Computed values

Q: What does r²SCAN fit to orders give for MgNi2O3 (Immm, orthorhombic) (transition: Néel)?
A: The Curie-Weiss temperature from energy mapping is -448 K.